Simulation summary

polar orthorhombic (Pca21) HfO2 with Si on 6.25% of the cation sites (clamped to the polar phase's (001) plane at +2% biaxial strain, in its own lowest orientation, one quasi-random Hf30Si2O64 cell) was studied in r²SCAN+rVV10, where its V per cation equals 33.75 Å3 and its σin-plane, mean (+ tensile, − compressive) equals 4.1 GPa.

Within HSE06 on r²SCAN geometries, interstitial Sb in a-SiCN:H with 39 at.% H (in charge state +2, EF = (E_VBM + E_CBM)/2, averaged over the most favourable site per cell) (remark: not checked against measurements; the glass is a bond-switching model) is found to have a solution energy relative to an isolated Sb atom of 1.80 eV.

Within transition-state theory on ωB97M-V//r²SCAN+rVV10, dicarbonyl(cyclopentadienyl)(ethyl)ruthenium adsorbed on a full inhibitor layer of acetic acid (bound by AcOH + NH2* → C2H3O2* + NH3; 4.3 per nm²) on amorphous Si3N4 with 4.3 NH2 and 4.3 NH per nm² (1.16 nm² cell, gas at 10 Pa) (remark: not checked against measurements; one patch of a glass that a learned potential made; the slab has a lower form; with estimated vibrations) is found to have a common logarithm of the fraction of sites occupied by the intact molecule at equilibrium at 250 °C, disregarding reactions of -5.8.

the 180° domain wall on (010) in polar orthorhombic (Pca21) Zr0.75Hf0.25O2 (with the tetragonal pattern kept and the polar layers shifted by half a cell, cations ordered with one Hf in each 12-atom cell) was studied in HSE06 on r²SCAN+rVV10 geometries (remark: not checked against measurements), where its calculated energy gap (of a single domain, on the supercell's k-mesh) equals 5.59 eV, its calculated energy gap (with the walls, on the supercell's k-mesh) equals 5.46 eV, its valence band maximum relative to that of a single domain equals 0.12 eV and its conduction band offset relative to a single domain equals -0.01 eV.

direct dissociation of CH* to adsorbed C and adsorbed H over Ni(111) was studied in rev-vdW-DF2 (remark: not checked against measurements), where its reaction energy with each species adsorbed separately equals 0.43 eV.

the gas-phase dissociation CHF2OCH3⁻ (in loosely held pieces) → CH3OCHF⁻ (rearranged) + F (parent molecule: difluoromethyl methyl ether) was studied in ωB97M-V//ωB97X-D3(BJ) (remark: not checked against measurements; the ion is at best metastable), where its dissociation energy at 0 K equals 2.29 eV.

Within ωB97M-V//ωB97X-D3(BJ), the gas-phase dissociation TiCl4(SMe2)⁻ → TiCl3(SMe2)⁻ + Cl (remark: not checked against measurements; far from the other functionals) is found to have a dissociation energy at 0 K of 4.20 eV.

Within HSE06 hybrid DFT, N on O's site in amorphous In-Ga-Zn oxide (In:Ga:Zn = 3:2:1) (at an O site originally bonded to Ga at 1.85 Å, Ga at 1.88 Å, In at 2.20 Å) (remark: a learned potential made the glass; not checked against measurements, and a related check on crystals missed; the RPA puts such levels lower in energy; one site in one model) is found to have a charge-state transition level (+1/-1) under the CBM of 0.61 eV.

the gas-phase reaction Hf(OiPr)4 → HfH(OiPr)3 + Me2CO was studied in transition-state theory on PBE0-D3(BJ) (remark: not checked against measurements; the saddle lies below the separated products), where its log10[k∞(200 °C)/s⁻¹] equals -8.2, its log10[k∞(300 °C)/s⁻¹] equals -4.5 and its log10[k∞(400 °C)/s⁻¹] equals -1.9.

Within RPBE//r²SCAN+rVV10, the reaction SiCl2* → SiCl* + Cl* (decomposition of an adsorbed fragment; the group's Cl moves to a surface Si atom that is two bonds from its site) bridging the two atoms of one dimer (Si and Si) on otherwise unpassivated Si(001)-(2×1) (2.36 nm² surface cell) (remark: not checked against measurements; a state with two lone dangling bonds may have a lower, spin-polarized form) is found to have a reaction energy (negative = exothermic) of 0.08 eV.

Within r2SCAN meta-GGA, a gallium substitutional on aluminum adjacent to a fluorine substitutional on oxygen (Ga(Al)–F(O)) in α-alumina in R-3c (charge +1, atom: Ga with 5 O at 1.84 to 2.05 Å and 1 F at 2.27 Å, part of the defect) is found to have a net Bader charge on Ga in the ground state of 1.97 e.

Within r²SCAN+SOC + Boltzmann transport with a constant mean free path, NaTl in P63/mmc (r2SCAN structure) (remark: the same calculation in r2SCAN missed its lab check; its Fermi surface is small, so slight doping could change this greatly; so anisotropic that a polycrystal's value can lie far from the mean) is found to have a 295 K ordinary Hall coeff. (low field, B along a, − for electrons, + for holes) of 216 ×10⁻¹⁰ m³/C, a 295 K low-field ordinary Hall coefficient (B along c, electrons negative, holes positive) of -12.7 ×10⁻¹⁰ m³/C and a direction-averaged ordinary low-field Hall coefficient RH at 295 K (negative for electrons) of 139 ×10⁻¹⁰ m³/C.

a single N-for-O substitution in amorphous-phase Ga2O3 (at an O site with original Ga–O bond lengths of 1.85, 1.85 and 1.96 Å) was studied in r2SCAN meta-GGA (remark: a learned potential made the glass; not checked against measurements, and a related check on crystals missed; a single hole may be bound too weakly; one site in one model), where its effective correlation energy U_eff equals 0.47 eV.

Within rev-vdW-DF2 on r²SCAN+rVV10 geometries, Mg single atom on defective free-standing 1H-WSe2 monolayer with a four-atom vacancy (1 W + 3 neighbouring Se) cut from the upper side (remark: the same calculation in r2SCAN+rVV10 missed its lab check) is found to have a binding energy at the global-minimum site with respect to the free atom, positive if bound of 2.26 eV, a relative energy of the permeation transition state (reference: isolated atom) of -1.86 eV, a ΔE at the most stable site, relative to an adatom on the defect-free sheet of -2.01 eV and an energy at the top of the pass-through path measured from the adatom state on the pristine monolayer of -1.61 eV.

H2O adsorbed on a full inhibitor layer of butylphosphonic acid (bound by BuPO3H2 + OH* → PC4H10O3* + H2O; 3.4 per nm²) on non-crystalline SiO2 with 4.1 surface OH groups per square nanometer (1.45 nm² supercell) was studied in transition-state theory on ωB97M-V//r²SCAN+rVV10 (remark: r2SCAN+rVV10 missed its lab check on layers' densities and losses; one patch of a glass that a learned potential made; the slab has a lower form), where its Arrhenius activation energy Ea,des for desorption of the intact molecule, T = 250 °C equals 0.73 eV, its base-10 logarithm of the rate constant for desorption of the intact molecule in s⁻¹ at 150 °C equals 7.5, its base-10 logarithm of the rate constant for desorption of the intact molecule in s⁻¹ at 250 °C equals 9.1, its base-10 logarithm of the rate constant for desorption of the intact molecule in s⁻¹ at 350 °C equals 10.2 and its base-10 logarithm of the rate constant for desorption of the intact molecule in s⁻¹ at 450 °C equals 11.0.

A Si atom (bonded to 4 Si at 2.36 to 2.64 Å; 2.1 Å from the defect's centre; 6.9 Å into the Si from the interface) at a Si vacancy (charge -2; 6.7 Å into the Si from the interface) in a stack of SiO2 on (110) silicon was studied in HSE06 hybrid DFT (remark: one small model of the interface), where its ground-state Si partial charge from intrinsic atomic orbitals equals -0.11 e.

a free-standing (001) film of 3 cation layers cut from anatase (I41/amd) TiO2 (bare) was studied in HSE06 on r²SCAN+rVV10 geometries (remark: not checked against measurements), where its surface energy (mean of both faces) equals 1.09 J/m^2 and its magnitude of the vacuum-level offset between the two faces equals 0.00 eV.

Within rev-vdW-DF2 with HSE06 band edges, F on Sb's site in AlSb in F-43m (with the pure elements as reservoirs) (remark: not checked against measurements) is found to have a defect formation energy at mid-gap of -1.97 eV and a preferred defect charge q with the electron chemical potential at mid-gap of 0.00 e.

the gas-phase dissociation IrH(PF3)4⁻ → IrH(PF3)3 + PF3⁻ was studied in ωB97M-V//ωB97X-D3(BJ) (remark: not checked against measurements), where its dissociation energy at 0 K equals 3.01 eV.

H atom adsorbed on the Si-terminated Mo5Si3(110) surface was studied in rev-vdW-DF2, where its nearest-neighbour H_ads–Mo_surf distance equals 1.88 Å.

thermal ALD of TiSi2 on Si-terminated C54 TiSi2(111) using Ti(CH3)Cl3 followed by SiH3N(CH3)2 (doses: 10 Pa for 2 s then 100 Pa for 10 s, with 5 s purges) was studied in a mean-field microkinetic model on RPBE//rev-vdW-DF2 (worse than guessing on published processes) (remark: this model missed its lab check; the model has no sink for the precursor's carbon, so any that stays limits growth; saturation is unsure, as dense layers rebuild the surface; no growth of TiSi2; that may be false, as this functional puts deposition too far uphill), where its net growth per cycle (GPC) of Si at 200 °C equals 0.00 atoms/nm², its net growth per cycle (GPC) of Ti at 200 °C equals 0.00 atoms/nm², its net growth per cycle (GPC) of Si at 300 °C equals 0.00 atoms/nm², its net growth per cycle (GPC) of Ti at 300 °C equals 0.00 atoms/nm², its net growth per cycle (GPC) of Si at 400 °C equals 0.00 atoms/nm² and its net growth per cycle (GPC) of Ti at 400 °C equals 0.00 atoms/nm².

Within transition-state theory on optB88-vdW//r²SCAN+rVV10, the reaction [C2H3O2]* + Hf(NMe2)4 → NMe2* + [C2H3O2]Hf(NMe2)3* (Hf(NMe2)4 = tetrakis(dimethylamido)hafnium) at a full inhibitor layer of acetic acid (bound by AcOH → C2H3O2* + ½ H2; 6.8 per nm²), less one molecule per cell, on bare Co(0001) (1.47 nm² cell, gas at 10 Pa) (remark: not checked against measurements; an upper limit; from a constrained structure, not a true saddle; the final products' energy is unknown; the true top may be higher; with estimated vibrations) is found to have a log10 of the net rate per site in s⁻¹ at 150 °C, ignoring competing reactions of -18.3, a log10 of the net rate per site in s⁻¹ at 250 °C, ignoring competing reactions of -15.9 and a log10 of the net rate per site in s⁻¹ at 350 °C, ignoring competing reactions of -14.1.

Within r2SCAN meta-GGA, an O atom (bonded to 4 In; 2.85 Å from the defect) at interstitial H (charge -1; as a hydroxyl; nearest metals In at 2.6 Å, In at 2.7 Å, In at 2.8 Å, In at 2.9 Å and In at 3.0 Å) in amorphous form of In2O3 (remark: such values missed their lab check; a learned potential made the glass; metals trap two of the electrons, and in HSE06 such forms are almost never as stable as charge +1; includes a lasting rearrangement of the glass) is found to have a ¹⁷O quadrupolar coupling constant C_Q of 1.53 MHz and an electric field gradient asymmetry parameter of 0.36.

Within LAK with a full core hole on r²SCAN geometries, the O atom (of those within 4 Å) whose 1s level changes most at an O vacancy (charge 0) in amorphous InGaZnO_x (In/Ga/Zn molar ratio 1/1/4) (remark: such values missed their lab check; a learned potential made the glass; some sites may ionize in a larger cell; some sites include a lasting rearrangement of the glass) is found to have a site-averaged O K-edge XANES onset energy (16 sites, 0.25 Mb cross-section criterion, 1 eV broadening, energy scale aligned with the measured ZnO peak) of 531.80 eV, a min E_onset of the O K edge (16 sites, σ_abs = 0.25 Mb, broadening 1 eV, aligned to exp. ZnO peak) of 531.18 eV, an O K-edge onset (σ = 0.25 Mb, 1 eV broadening, calibrated to expt. ZnO peak, max. of 16 sites) of 532.48 eV, a 1σ scatter of the O K-edge XAS onset over 16 sites of 0.41 eV, an onset energy of oxygen K-shell absorption (0.25 Mb crossing, 1 eV spectral broadening, calibrated with the measured ZnO peak, average of the 4 atoms with bonds to 1 Ga and 3 Zn) of 532.24 eV and an average K-edge X-ray absorption threshold of the 4 oxygen sites bound to 4 Zn, taken where the cross section reaches 0.25 Mb with 1 eV broadening and calibration against the measured peak of ZnO of 531.74 eV.

A Ti atom (bonded to 4 N at 1.98 to 2.13 Å; 3.5 Å from the defect's centre; in the electrode's outer plane) at Al on N's site (2.6 Å into the amorphous HfO2 from the electrode's outer plane) in a stack of a-HfO2 between two TiN(001) contacts was studied in r²SCAN ΔSCF (remark: atoms' shifts narrowly missed their lab check; one small model of the interface; the stack has a lower, rebuilt form; includes a wider rearrangement of the stack; atoms move off their sites), where its Ti 2p3/2 CEBE (zero at EF, scale calibrated to one measured line) equals 454.47 eV and its Ti 2p XPS chemical shift from the mean line of the electrode interior in the defect-free stack equals -0.71 eV.

Within LAK on r²SCAN geometries, a Zn atom (bonded to 5 O at 1.94 to 2.47 Å) in amorphous In-Ga-Zn oxide (In:Ga:Zn = 5:1:6) (defect-free, quenched sample 3) (remark: such values missed their lab check; a learned potential made the glass) is found to have a ⁶⁷Zn C_Q of 18.8 MHz.

Within B3LYP-D4/C-PCM, the first transition state for cleavage of the Si-N bond in the silicon nitride cluster model Si(NH2)2F-NHSiH3 by aqueous OH⁻ (no further explicit waters, etchant at 1 mol/L, associative path; at this point: Si-O forms) is found to have a distance between the central Si and the leaving N of 1.723 Å, a magnitude of the imaginary frequency ν‡ of 164 cm⁻¹, a bond-forming Si–O distance of 2.744 Å and a ∠(forming bond, bond to LG) of 83 °.

H abstraction from N2H4* forming NH2NH* and H* on Ru(0001) functionalized with 2.5 acac per nm² (1.59 nm² cell, acac: acetylacetonate) was studied in harmonic transition-state theory on r²SCAN+rVV10//rev-vdW-DF2 (remark: the same calculation in rev-vdW-DF2 missed its lab check on clean surfaces' barriers; the barrier may be too high, as the path starts above the reactants' lowest state; any barrier to entering the layer is left out), where its log10(reaction probability per collision from the gas) at 300 °C, site blocking by the layer ignored equals 0.0.

ZrCp2Me2 adsorbed on bare Cu(111) (coverage 1.14 per nm², intact) was studied in r²SCAN+rVV10, where its shortest interfacial H-Cu bond, adsorbate H to substrate Cu equals 1.97 Å, its largest change in Zr–C bond distance upon adsorption equals 0.040 Å and its largest change in C–H bond distance upon adsorption equals 0.022 Å.

gaseous Fe(CO)5 (name: pentacarbonyliron) was studied in ωB97M-V without VV10//ωB97X-D3(BJ), where its dipole moment μ equals 0.00 D.

Within r²SCAN+rVV10, polar orthorhombic Hf0.5Zr0.5O2 (space group Pca2_1) with 6.25% of the cations replaced by Al and 6.25% by Ta (stress-free, one Hf14Zr14Al2Ta2O64 SQS, homogeneous ferroelectric reversal along the tetragonal-mediated path) (remark: this method missed its lab check; the tetragonal structure is distorted; real films switch at far lower fields) is found to have a theoretical intrinsic coercivity from the steepest slope of the polarization-reversal path, forward of 10.9 MV/cm and a backward-switching intrinsic Ec, from the steepest gradient of the energy–polarization path of 11.6 MV/cm.

The band of the symmetric Si-C stretch of CH3 bonded to Si (mixed with the skeletal bend at Al bonded to four N; one mode per cell) at the reacting site after the step SiMe3(NMe2) → SiMe3* + NMe2* on bare AlN(10-10) (cell area 0.9 nm²) was studied in DFT (PBEsol) (remark: not checked against measurements; the product may have lower forms), where its infrared intensity I⊥ (per cell, field perpendicular to the surface plane) equals 10 km/mol.